{"compound": "bare Cu(111) slab", "system": "one impact of a neutral 50 eV Ar atom, incidence angle 55° from the surface normal, impact parameters 1.03 and 1.82 Å to two top-layer Cu atoms, slab at 0 K, at peak force on the projectile", "method": "r²SCAN", "remark": "not checked against measurements; one trajectory, not a mean", "potential energy U, with U = 0 for the slab at rest and the projectile infinitely far away [eV]": 13.63}
{"compound": "chlorinated m-HfO₂(1̄11) with 2.3 on-top Cl and 6.9 bridge-site Cl per nm²", "system": "one impact of a neutral 15 eV Ar atom, incident along the normal, aimed at a point 0.1 Å from the highest atom, which is Cl, on a line that passes 0.07 Å from Cl 2.1 Å above the top and 0.70 Å from Hf 0.2 Å below the top, slab at 0 K, at the moment of the greatest force on the projectile", "method": "r²SCAN+rVV10 on r²SCAN geometries", "remark": "not checked against measurements; one trajectory, not a mean", "potential energy U, with U = 0 for the slab at rest and the projectile infinitely far away [eV]": 7.82}
{"compound": "bare Mo(110)", "system": "one impact of a neutral 75 eV Ar atom, incident along the normal, on a line that passes 0.87 Å from Mo at the top and 0.84 Å from Mo 2.1 Å below the top, slab at 0 K, at the moment of the greatest force on the projectile", "method": "PBEsol on r²SCAN geometries", "remark": "not checked against measurements; one trajectory, not a mean", "potential energy U, with U = 0 for the slab at rest and the projectile infinitely far away [eV]": 32.42}
{"compound": "Cl-covered Si₀.₅Ge₀.₅(100)(2×1) (two Cl per dimer, one on each atom)", "system": "one impact of a neutral 5 eV H atom, incident at 0° to the surface normal, trajectory 0.53 Å from Cl (height 2.0 Å above the top) and 1.22 Å from a top-level Ge, 0 K slab, snapshot at peak projectile force", "method": "PBEsol on r²SCAN geometries", "remark": "not checked against measurements; one trajectory, not a mean", "potential energy U, with U = 0 for the slab at rest and the projectile infinitely far away [eV]": 3.22}
{"compound": "initially bare TiN(100), after 2.8 exchanges per nm² of N for 3 Cl", "system": "one impact of a neutral 25 eV Ar atom, incident along the normal, aimed at a point 0.1 Å from the highest Ti atom, on a line that passes 0.10 Å from Ti at the top and 0.09 Å from N 1.9 Å below the top, slab at 0 K, at the moment of the greatest force on the projectile", "method": "PBEsol on r²SCAN geometries", "remark": "not checked against measurements; one trajectory, not a mean", "potential energy U, with U = 0 for the slab at rest and the projectile infinitely far away [eV]": 15.10}
{"compound": "surface obtained by adding 10.2 Cl atoms per nm² to pristine Si(100) with tilted dimers in p(2×2) order", "system": "one impact of a neutral 15 eV Ar atom, normal incidence at 0 K, aimed 0.1 Å off the highest Si, the path missing an Cl 1.0 Å above the top by 1.85 Å and a top-level Si by 0.10 Å, when the force on the projectile is largest", "method": "r²SCAN+rVV10 on r²SCAN geometries", "remark": "not checked against measurements; one trajectory, not a mean", "potential energy U, with U = 0 for the slab at rest and the projectile infinitely far away [eV]": 9.18}
{"compound": "bare Ru(0001) slab", "system": "one impact of a neutral 25 eV O atom, normal incidence, aimed 0.1 Å from the topmost Ru atom, impact parameters 0.10 Å to top-layer Ru and 1.48 Å to Ru lying 2.0 Å below the top, slab temperature 0 K, at maximum force on the projectile", "method": "RPBE on r²SCAN geometries", "remark": "not checked against measurements; the pseudopotentials make the closest collision's repulsion too high; one trajectory, not a mean", "potential energy U, with U = 0 for the slab at rest and the projectile infinitely far away [eV]": 22.73}
{"compound": "Cl-covered GaN(0001), θ = 0.75 per top Ga atom", "system": "one impact of a neutral 25 eV Ar atom, impinging along the normal, 0.1 Å off the middle of the widest gap between top atoms, lateral distances 0.89 Å to Ga sitting 0.1 Å below the top and 0.96 Å to N sitting 0.7 Å below the top, 0 K slab, when the force on the projectile peaks", "method": "PBEsol on r²SCAN geometries", "remark": "not checked against measurements; one trajectory, not a mean", "potential energy U, with U = 0 for the slab at rest and the projectile infinitely far away [eV]": 11.69}
{"compound": "(101) face of α-cristobalite SiO₂, hydroxylated with 4.9 single silanols per nm², then loaded with 2.5 HF per nm²", "system": "one impact of a neutral 25 eV Ar atom, impinging along the normal, aimed 0.1 Å from the highest Si, with the line 0.65 Å from an F atom 0.4 Å over the top and 0.10 Å from an Si atom 1.1 Å under the top, surface at 0 K, at maximum projectile force", "method": "PBEsol on r²SCAN geometries", "remark": "not checked against measurements; one trajectory, not a mean", "potential energy U, with U = 0 for the slab at rest and the projectile infinitely far away [eV]": 7.82}
{"compound": "pristine MgO(100)", "system": "one impact of a neutral 25 eV Ar atom, incident along the normal, on a line that passes 1.09 Å from O at the top and 1.11 Å from Mg at the top, slab at 0 K, at the moment of the greatest force on the projectile", "method": "r²SCAN", "remark": "not checked against measurements; one trajectory, not a mean", "potential energy U, with U = 0 for the slab at rest and the projectile infinitely far away [eV]": 11.45}
{"compound": "freestanding graphene", "system": "one impact of a neutral 25 eV Kr atom, incident along the normal, aimed at a point 0.1 Å from the highest C atom, on a line that passes 0.10 Å from C at the top and 1.36 Å from C at the top, slab at 0 K, at the moment of the greatest force on the projectile", "method": "PBEsol on r²SCAN geometries", "remark": "not checked against measurements; one trajectory, not a mean", "potential energy U, with U = 0 for the slab at rest and the projectile infinitely far away [eV]": 9.42}
{"compound": "bare W(100)", "system": "one impact of a neutral 25 eV He atom, incident along the normal, on a line that passes 1.86 Å from W at the top and 1.99 Å from W at the top, slab at 0 K, at the moment of the greatest force on the projectile", "method": "RPBE on r²SCAN geometries", "remark": "not checked against measurements; one trajectory, not a mean", "potential energy U, with U = 0 for the slab at rest and the projectile infinitely far away [eV]": 22.91}
{"compound": "MoS₂ in the monolayer limit", "system": "one impact of a neutral 25 eV Cl atom, normal incidence, aim line 1.44 Å off one topmost S and 1.89 Å off a second topmost S, 0 K, frame of greatest force on the projectile", "method": "PBEsol on r²SCAN geometries", "remark": "not checked against measurements; one trajectory, not a mean", "potential energy U, with U = 0 for the slab at rest and the projectile infinitely far away [eV]": 8.73}
{"compound": "restructured a-Si₃N₄ with NH₂ and NH", "system": "one impact of a neutral 5 eV H atom, incident along the normal, aimed at a point 0.1 Å from the highest Si atom, on a line that passes 0.60 Å from H 0.7 Å above the top and 0.66 Å from N at the top, slab at 0 K, at the moment of the greatest force on the projectile", "method": "r²SCAN+rVV10 on r²SCAN geometries", "remark": "not checked against measurements; one trajectory, not a mean; a learned potential made the glass", "potential energy U, with U = 0 for the slab at rest and the projectile infinitely far away [eV]": 2.12}
{"compound": "AlN(0001) with NH₂ on three in four of the top Al atoms and NH₃ on the rest", "system": "one impact of a neutral 25 eV Ar atom, incident along the normal, on a line that passes 0.88 Å from H 0.5 Å above the top and 0.77 Å from H 0.3 Å above the top, slab at 0 K, at the moment of the greatest force on the projectile", "method": "r²SCAN+rVV10 on r²SCAN geometries", "remark": "not checked against measurements; one trajectory, not a mean", "potential energy U, with U = 0 for the slab at rest and the projectile infinitely far away [eV]": 9.05}
{"compound": "reconstructed a-Al₂O₃ surface with F", "system": "one impact of a neutral 50 eV Ar atom, normal incidence at 0 K, aimed 0.1 Å off the highest Al, the path missing an F 1.3 Å above the top by 0.84 Å and a top-level Al by 0.10 Å, when the force on the projectile is largest", "method": "r²SCAN+rVV10 on r²SCAN geometries", "remark": "not checked against measurements; one trajectory, not a mean; a learned potential made the glass", "potential energy U, with U = 0 for the slab at rest and the projectile infinitely far away [eV]": 11.46}